DFT results

We ran r²SCAN on r²SCAN+rVV10 geometries on a surface Hf atom (bonded to 6 O, and to N of the adsorbate; 1.1 Å below the adsorbate-free surface's top heavy atom) beside intact adsorbed SiMe3(NHSiMe3) on bare m-HfO2(-111) surface (surface concentration Γ = 0.76 nm⁻²) (remark: at best metastable, as a reacted form is lower) and found that its Bader atomic charge q(Hf) in the electronic ground state is 2.65 e and its Hf Bader charge (core-hole state, incl. hole charge) is 2.77 e.
When a Hf atom (bonded to 7 O at 2.06 to 2.26 Å; 5.5 Å into the amorphous HfO2 from the electrode's outer plane) in a stack of amorphous HfO2 between TiN(001) electrodes is calculated with r2SCAN (remark: one small model of the interface; the stack has a lower, rebuilt form), the net atomic charge of Hf from Bader analysis of the ground state is 2.73 e.
We ran r²SCAN on r²SCAN+rVV10 geometries on a Hf atom (bonded to 4 N, and to O of the surface) of intact adsorbed Hf(NEtMe)4 on dehydrated a-SiO2 (strained, exposed Si sites, 1.4 free OH nm⁻²) (surface concentration Γ = 0.69 nm⁻²) (remark: one small patch, and a learned potential made the glass; the surface is metastable, as it has a lower form; at best metastable, as a reacted form is lower) and found that its Bader atomic charge q(Hf) in the electronic ground state is 2.40 e, its Hf Bader charge (core-hole state, incl. hole charge) is 2.39 e and its increase in the adsorbate's Bader electron population with the core hole (an overestimate of the charge transfer) is 0.16.
When substitutional C on the O site in ordered Hf0.5Zr0.5O2 in #7 (polar orthorhombic phase, alternating Hf/Zr (001) layers, charge state -2, O site coordinated by 2 Hf (2.12–2.24 Å) and 2 Zr (2.15–2.26 Å)) is calculated with r2SCAN, the mean Bader charge per atom for 2 Hf atoms lying 2.1 Å from the defect center is 2.52 e, the mean Bader charge per atom for 2 Zr atoms lying 2.1 Å from the defect center is 2.48 e, the mean Bader charge per atom for 3 O atoms lying 2.6 Å from the defect center is -1.33 e, the net atomic charge from Bader analysis for one O atom 2.7 Å from the center of the defect is -1.34 e, the net atomic charge from Bader analysis for one O atom 2.8 Å from the center of the defect is -1.33 e and the mean Bader charge per atom for 2 O atoms lying 2.9 Å from the defect center is -1.32 e.
When Hf on Ge's site at the extrinsic stacking fault on (111) in Ge in #227 (in the q = 0 charge state) is calculated with r²SCAN (VASP), the net atomic charge of Hf from Bader analysis, site nearest the fault plane is 1.5 e, the minimum Hf–Ge separation for the site nearest the fault plane is 2.604 Å, the Hf off-site displacement (site nearest the fault plane) is 0.08 Å, the Bader charge of Hf far from the fault is 1.5 e, the distance from Hf to its nearest Ge neighbor in the bulk-like region far from the fault is 2.604 Å and the Hf off-site displacement (far from the fault plane) is 0.00 Å.
We ran r²SCAN on r²SCAN+rVV10 geometries on a Hf atom (in C9H24HfN3; bonded to 3 N, and to 2 N of the surface) of the adsorbed product of the step N-H* + Hf(NEtMe)4 → N-Hf(NEtMe)3* + HNEtMe on Si3N4(0001) (β phase, NH2: 6.0 nm⁻², NH: 6.0 nm⁻²) (surface concentration Γ = 0.67 nm⁻²) (remark: the product may have lower forms) and found that its Bader atomic charge q(Hf) in the electronic ground state is 2.40 e, its Hf Bader charge (core-hole state, incl. hole charge) is 2.39 e and its increase in the adsorbate's Bader electron population with the core hole (an overestimate of the charge transfer) is 0.33.
When a Hf atom (bonded to 7 O at 2.05 to 2.28 Å; 5.4 Å into the orthorhombic Hf0.5Zr0.5O2 from the electrode's outer plane that the polarization points away from) in a stack of orthorhombic Hf0.5Zr0.5O2 thin film between (111)-oriented TiN electrodes, with 5.6 additional oxygen atoms per square nanometer is calculated with r2SCAN (remark: one small model of the interface; the oxide has a head-to-head domain wall), the net atomic charge of Hf from Bader analysis of the ground state is 2.73 e.